Computed values

## gas-phase dissociation 1-C4F8⁻ → CF2CFCF2CF2⁻ + F, parent molecule: octafluoro-1-butene
ωB97M-V//ωB97X-D3(BJ) results
remark: not checked against measurements
dissociation energy at 0 K: 3.76 eV